First-principles data

When atomic fluorine on Pd(111) (the most weakly bound atom of an adsorbed layer of 10.1 F atoms/nm² (6 per cell), with the others left on the surface, most stable site) is calculated with rev-vdW-DF2 (remark: metastable, as a structure with a displaced host atom lies lower), the height of the fluorine atom over the uppermost atoms of the pristine surface is 1.60 Å, the minimum F–Pd interatomic distance is 2.13 Å, the distance from F to its nearest F neighbor in the adlayer is 2.76 Å and the Bader charge on F is -0.52 e.
When atomic F on the Co/Si-terminated CoSi2(110) surface (the most weakly bound atom of an adsorbed layer of 9.9 F atoms/nm² (8 per cell), with the others left on the surface, most stable site) is calculated with rev-vdW-DF2 (remark: the layer reconstructs the surface, and other reconstructions may be lower; metastable, as a structure with a displaced host atom lies lower), the height of the fluorine atom over the uppermost atoms of the pristine surface is 1.53 Å, the minimum F–Si interatomic distance is 1.62 Å, the distance from F to its nearest F neighbor in the adlayer is 2.49 Å and the Bader charge on F is -0.80 e.
We ran rev-vdW-DF2 on the TS for inward diffusion of F at Cu(100) (the most weakly bound atom of an adsorbed layer of 10.2 F atoms/nm² (6 per cell), with the others left on the surface, between its most stable site on the surface and that 2.15 to 4.3 Å deep) (remark: the saddle leads to a state with another adatom moved) and found that its height of the fluorine atom over the uppermost atoms of the pristine surface is -2.42 Å, its minimum F–Cu interatomic distance is 1.98 Å, its distance from F to its nearest F neighbor in the adlayer is 4.24 Å and its Bader charge on F is -0.75 e.
We ran rev-vdW-DF2 on interstitial F in the subsurface of Al-terminated NiAl(100) (the most weakly bound atom of an adsorbed layer of 10.6 F atoms/nm² (7 per cell), with the others left on the surface, most stable site up to 2.15 Å deep) and found that its height of the fluorine atom over the uppermost atoms of the pristine surface is -0.03 Å, its minimum F–Al interatomic distance is 1.69 Å, its distance from F to its nearest F neighbor in the adlayer is 2.55 Å and its Bader charge on F is -0.90 e.
We ran rev-vdW-DF2 on the transition state for diffusion of F into the Ru/Si-terminated CsCl-type RuSi(110) surface (1.4 F atoms/nm², between its most stable site up to 2.15 Å deep and that 2.15 to 4.3 Å deep) and found that its height of the fluorine atom over the uppermost atoms of the pristine surface is -2.30 Å, its minimum F–Si interatomic distance is 1.63 Å and its Bader charge on F is -0.91 e.